Relaxed structures from a DFT study of W substituting for Al at the coincidence interface of RuAl(110) with Ti-terminated TiN(111)

They can include metastable forms and reference structures, such as a clean host or a free molecule. Learned potentials proposed many of the starting structures, and made any amorphous part.

A periodic cell (Al77N63Ru78Ti84W), relaxed in r2SCAN with the first 68 atoms held:
303
Lattice="-2.9827 8.4365 0 -17.8964 -4.2182 0 0.049 0.2962 22.4024" pbc="T T T"
N -12.57 -0.913 18.349
N -15.535 -0.338 18.343
N -14.607 4.693 18.337
N -14.542 -3.151 18.364
N -17.485 -2.55 18.403
N -9.612 -1.518 18.416
N -18.515 0.248 18.357
N -7.617 0.705 18.439
N -10.617 1.309 18.4
N -13.598 1.882 18.378
N -16.556 2.457 18.387
N -19.497 3.048 18.406
N -8.658 3.514 18.415
N -11.647 4.104 18.364
N -3.623 5.074 18.389
N -6.622 5.694 18.447
N -4.571 7.875 18.431
N -4.587 0.071 18.464
N -2.596 2.283 18.455
N -5.631 2.909 18.454
N -9.627 6.313 18.472
Ti -12.896 -2.577 19.523
Ti -15.791 -1.997 19.533
Ti -11.995 2.434 19.497
Ti -0.883 2.808 19.515
Ti -14.958 3.036 19.514
Ti -12.997 5.222 19.54
Ti -4.922 6.165 19.546
Ti -7.98 -0.923 19.558
Ti -10.929 -0.317 19.562
Ti -13.887 0.222 19.587
Ti -2.849 0.608 19.623
Ti -16.855 0.752 19.596
Ti -5.904 1.201 19.615
Ti -8.972 1.828 19.593
Ti -3.946 3.429 19.582
Ti -17.883 3.623 19.553
Ti -7.011 4.033 19.61
Ti -10.038 4.619 19.611
Ti -1.94 5.539 19.564
Ti -7.95 6.827 19.589
Ti -2.895 8.449 19.572
Ru -15.34 4.634 21.64
Ru -18.453 4.808 21.649
Ru -12.335 0.42 21.672
Ru -9.36 0.365 21.673
Ru -15.378 0.53 21.69
Ru -18.414 0.641 21.697
Ru -0.652 0.641 21.748
Ru -12.19 4.625 21.726
Ru -3.452 4.836 21.716
Ru -6.486 0.363 21.788
Ru -9.165 4.659 21.817
Ru -6.302 4.822 21.774
Al -10.859 -1.746 21.929
Al -13.932 -1.593 21.899
Al -17.003 -1.483 21.92
Ru -3.638 0.549 21.852
Al -13.752 2.548 21.922
Al -10.732 2.527 21.921
Al -16.845 2.63 21.941
Al -7.798 2.546 21.99
Al -4.996 2.647 22.024
Al -2.088 2.718 21.974
Al -19.919 2.755 21.967
Al -10.791 6.669 22.092
Al -4.99 6.977 22.1
Al -7.888 6.814 22.215
Al -16.953 -3.952 1.532
Ru -15.447 -1.88 1.533
Ru -12.425 -1.937 1.526
Al -16.936 0.245 1.506
Al -13.908 0.186 1.491
Al -10.91 0.157 1.508
Ru -15.399 2.306 1.541
Al -16.918 4.434 1.488
Al -13.89 4.378 1.503
Al -2.029 4.481 1.543
Ru -9.436 -1.963 1.591
Ru -18.443 -1.842 1.587
Al -7.959 0.175 1.603
Al -2.043 0.266 1.624
Ru -12.386 2.27 1.555
Ru -9.416 2.279 1.598
Ru -6.463 2.31 1.645
Ru -18.425 2.361 1.56
Ru -3.509 2.352 1.632
Al -10.887 4.366 1.599
Al -4.966 4.45 1.624
Ru -3.501 6.598 1.628
Al -5.015 0.218 1.682
Al -7.904 4.404 1.669
Ru -9.442 6.493 1.726
Ru -6.459 6.564 1.731
Al -13.924 -1.907 3.644
Ru -18.419 0.221 3.645
Ru -15.423 0.205 3.604
Ru -12.421 0.192 3.613
Ru -18.403 4.435 3.634
Ru -15.415 4.415 3.619
Al -16.918 -1.892 3.678
Al -10.936 -1.917 3.682
Ru -9.449 0.196 3.672
Ru -6.481 0.195 3.75
Ru -0.503 0.232 3.691
Al -19.894 2.331 3.722
Al -16.918 2.318 3.66
Al -13.92 2.302 3.656
Al -10.925 2.306 3.705
Al -2.01 2.325 3.742
Ru -12.436 4.398 3.662
Ru -9.446 4.42 3.738
Ru -3.482 4.437 3.709
Al -10.983 6.52 3.742
Ru -3.488 0.213 3.757
Al -7.953 2.312 3.762
Al -4.98 2.322 3.781
Ru -6.451 4.435 3.757
Al -7.956 6.535 3.81
Al -4.936 6.548 3.773
Al -16.92 0.192 5.703
Al -13.931 0.204 5.673
Al -10.931 0.219 5.734
Al -16.906 4.416 5.735
Ru -18.387 -1.923 5.818
Ru -15.41 -1.919 5.759
Ru -12.428 -1.899 5.763
Ru -9.451 -1.886 5.833
Al -7.979 0.233 5.822
Al -1.972 0.202 5.83
Ru -18.397 2.296 5.803
Ru -15.43 2.31 5.76
Ru -12.451 2.327 5.774
Al -19.878 4.408 5.776
Al -13.93 4.432 5.753
Al -10.972 4.433 5.801
Al -7.968 4.423 5.841
Al -1.992 4.408 5.796
Al -4.978 0.229 5.851
Ru -9.464 2.347 5.851
Ru -6.473 2.326 5.907
Ru -3.473 2.298 5.888
Al -4.958 4.41 5.851
Ru -6.457 6.535 5.884
Ru -3.475 6.517 5.865
Ru -9.47 6.552 5.878
Al -13.888 -1.922 7.835
Ru -15.425 0.172 7.773
Ru -12.45 0.235 7.777
Al -13.982 2.332 7.848
Al -16.858 -1.965 7.891
Al -10.943 -1.874 7.906
Ru -0.47 0.147 7.931
Ru -18.371 0.151 7.88
Ru -9.467 0.266 7.913
Al -16.914 2.292 7.892
Al -11.022 2.35 7.907
Ru -18.377 4.384 7.881
Ru -15.419 4.427 7.868
Ru -12.461 4.459 7.915
W -7.975 6.554 7.95
Ru -6.48 0.246 7.988
Ru -3.452 0.183 7.99
Al -19.856 2.259 7.97
Al -4.948 2.299 8.028
Al -1.93 2.282 7.979
Al -8.018 2.369 8.008
Ru -6.49 4.431 7.979
Ru -3.467 4.382 7.959
Ru -9.507 4.47 7.967
Al -4.94 6.492 8.007
Al -10.992 6.587 8.001
Al -13.949 0.215 9.7
Al -16.84 0.057 9.822
Al -11.045 0.358 9.816
Al -19.75 4.316 9.942
Al -16.836 4.385 9.891
Al -14.03 4.487 9.921
Al -1.842 0.084 10.012
Al -4.923 0.202 10.042
Al -8.001 0.351 9.995
Al -1.918 4.288 9.95
Al -4.99 4.405 9.987
Al -11.118 4.505 10.011
Al -8.096 4.477 10.019
Ru -15.211 -1.956 10.064
Ru -12.362 -1.771 10.123
Ru -15.53 2.212 10.143
Ru -12.672 2.368 10.096
Ru -18.201 -2.038 10.17
Ru -9.484 -1.761 10.245
Ru -18.383 2.201 10.201
Ru -9.659 2.41 10.179
Ru -3.429 6.395 10.226
Ru -6.463 6.503 10.216
Ru -9.504 6.615 10.221
Ru -3.377 2.23 10.263
Ru -6.502 2.401 10.259
Ti -12.955 -2.582 12.3
Ti -16.006 -1.989 12.293
Ti -13.889 0.231 12.324
Ti -11.8 2.437 12.304
Ti -1.043 2.825 12.344
Ti -14.828 3.023 12.305
Ti -17.895 3.629 12.334
Ti -12.869 5.23 12.323
Ti -4.973 6.302 12.34
Ti -7.949 6.835 12.341
Ti -7.93 -1.06 12.366
Ti -10.874 -0.454 12.357
Ti -3.061 0.613 12.383
Ti -16.917 0.894 12.369
Ti -5.957 1.2 12.396
Ti -8.837 1.839 12.374
Ti -3.952 3.431 12.369
Ti -6.878 4.026 12.409
Ti -9.844 4.623 12.425
Ti -2 5.734 12.353
Ti -3.058 8.467 12.404
N -12.211 0.744 13.442
N -16.259 -3.662 13.462
N -11.24 -2.083 13.476
N -14.269 -1.449 13.451
N -17.266 -0.818 13.485
N -9.241 0.139 13.499
N -1.369 1.17 13.516
N -15.216 1.363 13.469
N -18.215 1.982 13.528
N -13.18 3.541 13.498
N -2.337 4.007 13.511
N -16.209 4.148 13.46
N -5.279 4.597 13.532
N -8.238 5.175 13.541
N -11.222 5.748 13.519
N -6.284 -0.468 13.568
N -4.31 1.769 13.553
N -7.229 2.364 13.58
N -10.19 2.952 13.55
N -3.322 6.808 13.562
N -6.302 7.393 13.576
Ti -14.588 -3.134 14.644
Ti -17.563 -2.519 14.689
Ti -9.576 -1.544 14.704
Ti -12.574 -0.93 14.674
Ti -15.573 -0.32 14.668
Ti -18.568 0.302 14.703
Ti -7.613 0.678 14.745
Ti -10.568 1.276 14.69
Ti -13.542 1.863 14.656
Ti -2.643 2.297 14.723
Ti -16.534 2.493 14.678
Ti -19.526 3.115 14.709
Ti -11.566 4.094 14.725
Ti -14.568 4.701 14.673
Ti -3.637 5.132 14.722
Ti -6.615 5.709 14.731
Ti -9.577 6.296 14.736
Ti -4.642 0.085 14.774
Ti -5.606 2.895 14.763
Ti -8.571 3.5 14.767
Ti -4.633 7.932 14.751
N -12.906 -2.605 15.908
N -15.883 -2.003 15.923
N -10.922 -0.39 15.935
N -13.902 0.207 15.91
N -16.88 0.807 15.928
N -11.912 2.414 15.934
N -14.894 3.014 15.915
N -17.874 3.626 15.932
N -12.91 5.235 15.937
N -7.934 -0.989 15.981
N -2.971 0.624 15.995
N -5.949 1.225 16.009
N -8.928 1.821 15.979
N -0.976 2.823 15.956
N -3.963 3.431 15.985
N -6.943 4.042 16.002
N -9.926 4.642 15.982
N -1.969 5.638 15.959
N -4.956 6.25 15.991
N -7.935 6.849 16.008
N -2.964 8.452 15.962
Ti -14.213 -1.465 17.144
Ti -13.266 3.558 17.149
Ti -11.241 -2.057 17.171
Ti -17.205 -0.875 17.168
Ti -6.282 -0.449 17.242
Ti -9.281 0.164 17.215
Ti -12.26 0.759 17.183
Ti -1.29 1.141 17.229
Ti -15.222 1.345 17.19
Ti -18.197 1.922 17.198
Ti -7.271 2.356 17.241
Ti -10.273 2.963 17.191
Ti -2.312 3.941 17.209
Ti -16.231 4.163 17.156
Ti -5.304 4.565 17.239
Ti -19.193 4.759 17.194
Ti -11.269 5.781 17.225
Ti -3.269 6.755 17.215
Ti -6.265 7.378 17.249
Ti -4.267 1.754 17.272
Ti -8.297 5.193 17.259

A periodic cell (Al77N63Ru78Ti84W), relaxed in r2SCAN with the first 68 atoms held:
303
Lattice="-2.9827 8.4365 0 -17.8964 -4.2182 0 0.049 0.2962 22.4024" pbc="T T T"
N -12.57 -0.913 18.349
N -15.535 -0.338 18.343
N -14.607 4.693 18.337
N -14.542 -3.151 18.364
N -17.485 -2.55 18.403
N -9.612 -1.518 18.416
N -18.515 0.248 18.357
N -7.617 0.705 18.439
N -10.617 1.309 18.4
N -13.598 1.882 18.378
N -16.556 2.457 18.387
N -19.497 3.048 18.406
N -8.658 3.514 18.415
N -11.647 4.104 18.364
N -3.623 5.074 18.389
N -6.622 5.694 18.447
N -4.571 7.875 18.431
N -4.587 0.071 18.464
N -2.596 2.283 18.455
N -5.631 2.909 18.454
N -9.627 6.313 18.472
Ti -12.896 -2.577 19.523
Ti -15.791 -1.997 19.533
Ti -11.995 2.434 19.497
Ti -0.883 2.808 19.515
Ti -14.958 3.036 19.514
Ti -12.997 5.222 19.54
Ti -4.922 6.165 19.546
Ti -7.98 -0.923 19.558
Ti -10.929 -0.317 19.562
Ti -13.887 0.222 19.587
Ti -2.849 0.608 19.623
Ti -16.855 0.752 19.596
Ti -5.904 1.201 19.615
Ti -8.972 1.828 19.593
Ti -3.946 3.429 19.582
Ti -17.883 3.623 19.553
Ti -7.011 4.033 19.61
Ti -10.038 4.619 19.611
Ti -1.94 5.539 19.564
Ti -7.95 6.827 19.589
Ti -2.895 8.449 19.572
Ru -15.34 4.634 21.64
Ru -18.453 4.808 21.649
Ru -12.335 0.42 21.672
Ru -9.36 0.365 21.673
Ru -15.378 0.53 21.69
Ru -18.414 0.641 21.697
Ru -0.652 0.641 21.748
Ru -12.19 4.625 21.726
Ru -3.452 4.836 21.716
Ru -6.486 0.363 21.788
Ru -9.165 4.659 21.817
Ru -6.302 4.822 21.774
Al -10.859 -1.746 21.929
Al -13.932 -1.593 21.899
Al -17.003 -1.483 21.92
Ru -3.638 0.549 21.852
Al -13.752 2.548 21.922
Al -10.732 2.527 21.921
Al -16.845 2.63 21.941
Al -7.798 2.546 21.99
Al -4.996 2.647 22.024
Al -2.088 2.718 21.974
Al -19.919 2.755 21.967
Al -10.791 6.669 22.092
Al -4.99 6.977 22.1
Al -7.888 6.814 22.215
Al -16.952 -3.953 1.534
Ru -15.446 -1.878 1.533
Ru -12.423 -1.934 1.526
Al -16.932 0.245 1.506
Al -13.909 0.188 1.491
Al -10.907 0.157 1.508
Ru -15.397 2.31 1.541
Ru -18.418 2.362 1.55
Al -16.916 4.437 1.487
Al -13.889 4.381 1.504
Al -2.029 4.483 1.545
Ru -9.43 -1.962 1.602
Ru -18.442 -1.843 1.586
Al -7.958 0.177 1.601
Al -2.044 0.268 1.629
Ru -12.385 2.272 1.555
Ru -9.415 2.279 1.599
Ru -6.464 2.315 1.644
Ru -3.51 2.355 1.632
Al -10.886 4.365 1.598
Al -4.968 4.453 1.628
Ru -3.506 6.599 1.629
Al -5.017 0.221 1.679
Al -7.904 4.407 1.663
Ru -9.448 6.495 1.723
Ru -6.461 6.567 1.732
Al -13.921 -1.901 3.643
Ru -18.412 0.22 3.644
Ru -15.421 0.21 3.606
Ru -12.418 0.197 3.612
Ru -18.396 4.444 3.631
Ru -15.412 4.42 3.619
Al -16.919 -1.892 3.679
Al -10.935 -1.912 3.683
Ru -9.442 0.196 3.673
Ru -6.481 0.211 3.745
Ru -0.504 0.224 3.698
Al -19.866 2.338 3.686
Al -16.916 2.323 3.659
Al -13.917 2.308 3.657
Al -10.926 2.306 3.704
Al -2.009 2.331 3.743
Ru -12.43 4.407 3.666
Ru -9.447 4.411 3.731
Ru -3.48 4.452 3.713
Ru -3.496 0.218 3.759
Al -7.952 2.318 3.763
Al -4.977 2.327 3.78
Ru -6.459 4.442 3.756
Al -10.952 6.526 3.779
Al -7.985 6.539 3.8
Al -4.961 6.552 3.782
Al -16.92 0.199 5.708
Al -13.927 0.212 5.673
Al -10.93 0.226 5.73
Al -16.906 4.421 5.736
Ru -18.383 -1.927 5.826
Ru -15.402 -1.909 5.756
Ru -12.425 -1.891 5.764
Ru -9.46 -1.88 5.836
Al -7.964 0.227 5.832
Al -1.979 0.216 5.824
Ru -18.405 2.302 5.801
Ru -15.427 2.317 5.758
Ru -12.443 2.337 5.777
Ru -9.46 2.342 5.844
Al -19.864 4.421 5.769
Al -13.931 4.437 5.751
Al -10.957 4.448 5.809
Al -7.979 4.437 5.849
Al -4.967 4.408 5.835
Al -1.977 4.4 5.787
Ru -3.459 6.521 5.848
Al -4.989 0.229 5.865
Ru -6.478 2.34 5.9
Ru -3.479 2.31 5.896
Ru -6.469 6.541 5.882
Ru -9.454 6.556 5.894
Al -13.885 -1.903 7.833
Ru -15.418 0.194 7.775
Ru -12.443 0.257 7.775
Al -13.979 2.351 7.848
Al -16.834 -1.929 7.888
Al -10.946 -1.866 7.909
Ru -18.381 0.151 7.884
Ru -0.45 0.155 7.941
Ru -9.477 0.266 7.911
Al -16.918 2.3 7.889
Al -10.998 2.384 7.911
Ru -18.382 4.398 7.884
Ru -15.424 4.44 7.868
Ru -12.466 4.473 7.912
W -4.954 6.509 7.93
Ru -6.473 0.249 7.992
Ru -3.455 0.197 7.988
Al -19.837 2.264 7.969
Al -8.016 2.346 8.006
Al -4.987 2.325 8.028
Al -1.928 2.258 7.983
Ru -6.49 4.444 7.98
Ru -3.458 4.386 7.956
Ru -9.49 4.477 7.96
Al -10.974 6.592 8.002
Al -7.989 6.568 8.022
Al -13.942 0.236 9.7
Al -16.841 0.075 9.818
Al -11.047 0.377 9.821
Al -16.839 4.4 9.891
Al -14.034 4.502 9.923
Al -1.844 0.108 10.024
Al -4.929 0.211 10.03
Al -7.994 0.354 9.986
Al -19.731 4.335 9.96
Al -1.913 4.293 9.962
Al -4.993 4.415 9.997
Al -11.101 4.52 9.993
Al -8.094 4.5 10.007
Ru -15.207 -1.934 10.064
Ru -12.365 -1.754 10.125
Ru -15.534 2.228 10.142
Ru -12.669 2.389 10.096
Ru -18.192 -2.03 10.162
Ru -9.489 -1.753 10.243
Ru -18.391 2.21 10.205
Ru -9.649 2.417 10.188
Ru -3.424 6.413 10.196
Ru -6.459 6.526 10.215
Ru -3.382 2.245 10.255
Ru -6.507 2.419 10.269
Ru -9.495 6.629 10.25
Ti -12.951 -2.583 12.3
Ti -16.006 -1.989 12.293
Ti -13.888 0.228 12.325
Ti -11.799 2.437 12.305
Ti -1.046 2.822 12.345
Ti -14.825 3.022 12.305
Ti -17.891 3.628 12.336
Ti -12.866 5.227 12.321
Ti -4.982 6.304 12.333
Ti -7.959 6.837 12.347
Ti -7.927 -1.064 12.355
Ti -10.874 -0.457 12.356
Ti -3.07 0.612 12.388
Ti -16.916 0.89 12.369
Ti -5.96 1.199 12.398
Ti -8.838 1.834 12.375
Ti -3.953 3.433 12.367
Ti -6.879 4.025 12.404
Ti -9.844 4.623 12.42
Ti -1.993 5.731 12.367
Ti -3.056 8.465 12.408
N -12.211 0.742 13.442
N -11.238 -2.086 13.475
N -14.268 -1.451 13.452
N -17.266 -0.82 13.485
N -9.243 0.137 13.499
N -1.371 1.168 13.514
N -15.215 1.361 13.468
N -18.213 1.981 13.529
N -13.179 3.54 13.499
N -2.339 4.007 13.512
N -16.206 4.146 13.461
N -5.281 4.599 13.532
N -19.24 4.774 13.464
N -8.241 5.173 13.543
N -11.221 5.747 13.517
N -6.286 -0.468 13.569
N -4.313 1.77 13.555
N -7.231 2.365 13.58
N -10.19 2.952 13.55
N -3.322 6.806 13.559
N -6.303 7.392 13.578
Ti -14.587 -3.134 14.644
Ti -17.563 -2.521 14.689
Ti -9.575 -1.545 14.701
Ti -12.573 -0.931 14.673
Ti -15.572 -0.322 14.669
Ti -18.566 0.299 14.705
Ti -7.613 0.676 14.745
Ti -10.569 1.275 14.691
Ti -13.541 1.862 14.656
Ti -2.642 2.298 14.723
Ti -16.534 2.491 14.678
Ti -19.526 3.114 14.71
Ti -11.566 4.093 14.725
Ti -14.567 4.7 14.673
Ti -3.64 5.133 14.722
Ti -6.616 5.709 14.731
Ti -9.58 6.297 14.736
Ti -4.641 0.085 14.775
Ti -5.606 2.894 14.761
Ti -8.572 3.499 14.767
Ti -4.632 7.931 14.751
N -12.906 -2.606 15.908
N -15.883 -2.004 15.923
N -10.922 -0.391 15.934
N -13.902 0.206 15.909
N -16.879 0.807 15.928
N -11.912 2.414 15.934
N -14.894 3.013 15.915
N -17.873 3.625 15.933
N -12.91 5.235 15.936
N -7.935 -0.99 15.982
N -2.972 0.624 15.995
N -5.949 1.225 16.009
N -8.929 1.82 15.979
N -0.977 2.822 15.956
N -3.964 3.43 15.985
N -6.944 4.042 16.002
N -9.926 4.641 15.982
N -1.97 5.637 15.96
N -4.957 6.249 15.991
N -7.936 6.849 16.008
N -2.964 8.452 15.962
Ti -14.213 -1.465 17.145
Ti -13.266 3.557 17.149
Ti -11.241 -2.057 17.172
Ti -17.205 -0.876 17.168
Ti -6.282 -0.45 17.242
Ti -9.281 0.164 17.214
Ti -12.26 0.759 17.183
Ti -1.291 1.14 17.229
Ti -15.222 1.345 17.19
Ti -18.197 1.922 17.198
Ti -7.271 2.356 17.242
Ti -10.273 2.962 17.191
Ti -2.313 3.941 17.209
Ti -16.23 4.162 17.156
Ti -5.304 4.565 17.239
Ti -19.194 4.759 17.194
Ti -11.269 5.78 17.224
Ti -3.269 6.755 17.216
Ti -6.265 7.377 17.248
Ti -4.268 1.754 17.273
Ti -8.296 5.193 17.26

A periodic cell (Al77N63Ru78Ti84W), relaxed in r2SCAN with the first 68 atoms held:
303
Lattice="-2.9827 8.4365 0 -17.8964 -4.2182 0 0.049 0.2962 22.4024" pbc="T T T"
N -12.57 -0.913 18.349
N -15.535 -0.338 18.343
N -14.607 4.693 18.337
N -14.542 -3.151 18.364
N -17.485 -2.55 18.403
N -9.612 -1.518 18.416
N -18.515 0.248 18.357
N -7.617 0.705 18.439
N -10.617 1.309 18.4
N -13.598 1.882 18.378
N -16.556 2.457 18.387
N -19.497 3.048 18.406
N -8.658 3.514 18.415
N -11.647 4.104 18.364
N -3.623 5.074 18.389
N -6.622 5.694 18.447
N -4.571 7.875 18.431
N -4.587 0.071 18.464
N -2.596 2.283 18.455
N -5.631 2.909 18.454
N -9.627 6.313 18.472
Ti -12.896 -2.577 19.523
Ti -15.791 -1.997 19.533
Ti -11.995 2.434 19.497
Ti -0.883 2.808 19.515
Ti -14.958 3.036 19.514
Ti -12.997 5.222 19.54
Ti -4.922 6.165 19.546
Ti -7.98 -0.923 19.558
Ti -10.929 -0.317 19.562
Ti -13.887 0.222 19.587
Ti -2.849 0.608 19.623
Ti -16.855 0.752 19.596
Ti -5.904 1.201 19.615
Ti -8.972 1.828 19.593
Ti -3.946 3.429 19.582
Ti -17.883 3.623 19.553
Ti -7.011 4.033 19.61
Ti -10.038 4.619 19.611
Ti -1.94 5.539 19.564
Ti -7.95 6.827 19.589
Ti -2.895 8.449 19.572
Ru -15.34 4.634 21.64
Ru -18.453 4.808 21.649
Ru -12.335 0.42 21.672
Ru -9.36 0.365 21.673
Ru -15.378 0.53 21.69
Ru -18.414 0.641 21.697
Ru -0.652 0.641 21.748
Ru -12.19 4.625 21.726
Ru -3.452 4.836 21.716
Ru -6.486 0.363 21.788
Ru -9.165 4.659 21.817
Ru -6.302 4.822 21.774
Al -10.859 -1.746 21.929
Al -13.932 -1.593 21.899
Al -17.003 -1.483 21.92
Ru -3.638 0.549 21.852
Al -13.752 2.548 21.922
Al -10.732 2.527 21.921
Al -16.845 2.63 21.941
Al -7.798 2.546 21.99
Al -4.996 2.647 22.024
Al -2.088 2.718 21.974
Al -19.919 2.755 21.967
Al -10.791 6.669 22.092
Al -4.99 6.977 22.1
Al -7.888 6.814 22.215
Al -16.951 -3.953 1.534
Ru -15.446 -1.879 1.534
Ru -12.424 -1.936 1.526
Al -16.934 0.247 1.505
Al -13.909 0.187 1.492
Al -10.908 0.155 1.507
Ru -15.398 2.309 1.541
Al -16.918 4.435 1.488
Al -13.888 4.38 1.504
Al -2.03 4.482 1.544
Ru -9.429 -1.963 1.601
Ru -18.437 -1.841 1.577
Al -7.959 0.176 1.601
Al -2.043 0.267 1.625
Ru -12.385 2.271 1.556
Ru -9.42 2.279 1.59
Ru -6.463 2.312 1.638
Ru -18.425 2.362 1.56
Ru -3.51 2.354 1.625
Al -10.887 4.367 1.599
Al -4.966 4.452 1.628
Ru -3.507 6.598 1.637
Al -5.016 0.218 1.682
Al -7.903 4.407 1.664
Ru -9.441 6.496 1.734
Ru -6.46 6.566 1.739
Al -13.924 -1.904 3.644
Ru -18.414 0.228 3.643
Ru -15.422 0.209 3.607
Ru -12.42 0.195 3.614
Ru -18.403 4.439 3.634
Ru -15.413 4.418 3.618
Al -16.921 -1.891 3.678
Al -10.937 -1.916 3.681
Ru -9.447 0.19 3.671
Ru -6.479 0.213 3.75
Ru -0.505 0.227 3.692
Al -19.893 2.333 3.724
Al -16.916 2.324 3.659
Al -13.916 2.307 3.657
Al -10.923 2.306 3.705
Al -7.977 2.312 3.728
Al -1.985 2.332 3.708
Ru -12.43 4.405 3.666
Ru -9.444 4.418 3.732
Ru -3.483 4.437 3.715
Ru -3.488 0.23 3.757
Al -4.978 2.326 3.758
Ru -6.459 4.425 3.757
Al -10.954 6.526 3.78
Al -7.955 6.539 3.836
Al -4.965 6.55 3.809
Al -16.923 0.192 5.707
Al -13.928 0.209 5.675
Al -10.928 0.226 5.733
Al -16.904 4.421 5.733
Al -13.933 4.432 5.749
Ru -18.401 -1.923 5.817
Ru -15.408 -1.914 5.758
Ru -12.425 -1.893 5.764
Ru -9.464 -1.886 5.834
Al -7.976 0.221 5.823
Al -1.972 0.189 5.834
Ru -18.393 2.302 5.802
Ru -15.43 2.313 5.759
Ru -12.444 2.333 5.776
Ru -9.447 2.344 5.842
Al -19.877 4.415 5.777
Al -10.958 4.441 5.81
Al -4.966 4.435 5.843
Al -1.981 4.414 5.79
Al -4.979 0.202 5.854
Ru -6.477 2.331 5.879
Ru -3.474 2.306 5.867
Al -7.977 4.452 5.855
Ru -6.462 6.538 5.918
Ru -3.461 6.513 5.873
Ru -9.47 6.562 5.902
Al -13.883 -1.905 7.835
Ru -15.425 0.18 7.773
Ru -12.441 0.252 7.776
Al -13.984 2.337 7.848
Al -16.857 -1.957 7.889
Al -10.943 -1.866 7.909
Ru -18.381 0.15 7.88
Ru -0.463 0.15 7.934
Ru -9.465 0.271 7.91
Al -16.916 2.295 7.891
Al -10.999 2.38 7.909
Ru -18.369 4.399 7.882
Ru -15.421 4.435 7.866
Ru -12.474 4.46 7.913
Ru -6.486 0.247 7.999
Ru -3.46 0.189 7.988
Al -19.834 2.285 7.969
W -4.969 2.314 7.966
Al -1.934 2.259 7.98
Al -8.011 2.374 8.006
Ru -6.483 4.445 7.982
Ru -3.454 4.385 7.97
Ru -9.495 4.477 7.963
Al -4.932 6.496 8.008
Al -10.998 6.567 8
Al -7.995 6.568 8.022
Al -13.945 0.227 9.698
Al -16.843 0.064 9.818
Al -11.04 0.373 9.817
Al -19.746 4.329 9.943
Al -16.834 4.397 9.893
Al -14.036 4.494 9.924
Al -1.842 0.088 10.012
Al -4.916 0.202 10.042
Al -8.016 0.352 9.998
Al -1.898 4.293 9.965
Al -5.002 4.417 10.004
Al -11.105 4.513 9.994
Al -8.093 4.501 10.008
Ru -15.21 -1.943 10.064
Ru -12.363 -1.757 10.126
Ru -15.531 2.219 10.142
Ru -12.67 2.379 10.097
Ru -18.203 -2.032 10.171
Ru -9.493 -1.764 10.24
Ru -18.379 2.215 10.2
Ru -3.373 2.245 10.247
Ru -9.646 2.418 10.19
Ru -3.417 6.395 10.213
Ru -6.46 6.517 10.213
Ru -9.506 6.633 10.237
Ru -6.512 2.402 10.253
Ti -12.953 -2.582 12.3
Ti -16.006 -1.989 12.293
Ti -13.889 0.23 12.324
Ti -11.801 2.437 12.305
Ti -14.827 3.022 12.305
Ti -17.893 3.629 12.334
Ti -12.868 5.228 12.322
Ti -4.982 6.304 12.321
Ti -7.95 6.834 12.329
Ti -7.926 -1.065 12.356
Ti -10.875 -0.456 12.356
Ti -3.062 0.615 12.389
Ti -16.917 0.892 12.368
Ti -5.958 1.198 12.4
Ti -8.843 1.834 12.383
Ti -1.042 2.823 12.352
Ti -3.948 3.434 12.374
Ti -6.878 4.025 12.412
Ti -9.845 4.622 12.42
Ti -2 5.737 12.354
Ti -3.057 8.465 12.404
N -12.211 0.742 13.442
N -11.238 -2.084 13.476
N -14.269 -1.45 13.452
N -17.266 -0.819 13.487
N -9.243 0.136 13.5
N -1.368 1.168 13.517
N -15.216 1.361 13.468
N -18.214 1.982 13.527
N -13.18 3.541 13.499
N -2.337 4.009 13.514
N -16.207 4.147 13.461
N -5.28 4.599 13.531
N -19.242 4.774 13.463
N -8.239 5.175 13.539
N -11.221 5.747 13.516
N -6.285 -0.469 13.566
N -4.312 1.77 13.554
N -7.23 2.365 13.576
N -10.191 2.953 13.551
N -3.323 6.808 13.56
N -6.303 7.393 13.572
Ti -14.588 -3.134 14.644
Ti -17.564 -2.522 14.69
Ti -9.574 -1.545 14.701
Ti -12.574 -0.93 14.674
Ti -15.573 -0.321 14.669
Ti -18.569 0.301 14.703
Ti -7.613 0.678 14.745
Ti -10.571 1.275 14.692
Ti -13.542 1.863 14.657
Ti -2.644 2.297 14.724
Ti -16.534 2.492 14.677
Ti -19.524 3.115 14.709
Ti -11.566 4.093 14.725
Ti -14.567 4.7 14.673
Ti -3.641 5.133 14.719
Ti -6.615 5.711 14.728
Ti -9.577 6.297 14.734
Ti -4.642 0.086 14.773
Ti -5.606 2.893 14.762
Ti -8.571 3.498 14.767
Ti -4.632 7.932 14.75
N -12.906 -2.605 15.908
N -15.883 -2.004 15.923
N -10.922 -0.391 15.935
N -13.902 0.207 15.909
N -16.88 0.807 15.928
N -11.913 2.414 15.934
N -14.894 3.014 15.915
N -17.873 3.626 15.932
N -12.91 5.236 15.937
N -7.934 -0.99 15.98
N -2.972 0.623 15.995
N -5.949 1.225 16.009
N -8.929 1.821 15.979
N -0.976 2.823 15.956
N -3.963 3.431 15.985
N -6.944 4.043 16.001
N -9.926 4.642 15.981
N -1.97 5.638 15.959
N -4.957 6.249 15.99
N -7.935 6.849 16.006
N -2.964 8.451 15.962
Ti -14.213 -1.465 17.145
Ti -13.266 3.557 17.149
Ti -11.241 -2.057 17.171
Ti -17.205 -0.875 17.169
Ti -6.282 -0.45 17.242
Ti -9.281 0.164 17.214
Ti -12.261 0.759 17.183
Ti -1.291 1.14 17.229
Ti -15.221 1.345 17.19
Ti -18.196 1.922 17.199
Ti -7.271 2.356 17.242
Ti -10.273 2.962 17.19
Ti -2.312 3.942 17.209
Ti -16.231 4.162 17.155
Ti -5.304 4.565 17.238
Ti -19.193 4.759 17.194
Ti -11.269 5.781 17.224
Ti -3.27 6.755 17.215
Ti -6.265 7.378 17.248
Ti -4.268 1.754 17.272
Ti -8.296 5.193 17.259
